- Ta3SBr7 (space group Cm, monoclinic), tellurium incorporated on the bromine sublattice (Te_Br), site 2a at 0.44 0 0.27, in the growth that favours it most: r2SCAN+rVV10 with HSE06 band edges defect formation enthalpy with the Fermi energy at midgap 0.56 eV
- NaDySe2 (space group R-3m, rhombohedral), dysprosium vacancy (V_Dy): r2SCAN+rVV10 with HSE06 band edges (remark: further charges may be stable) number of unpaired electrons outside 4f shells in charge state +3 0.00, number of unpaired electrons outside 4f shells in charge state +2 1, number of unpaired electrons outside 4f shells in charge state +1 0.00, number of unpaired electrons outside 4f shells in charge state -2 1, number of unpaired electrons outside 4f shells in charge state -3 0.00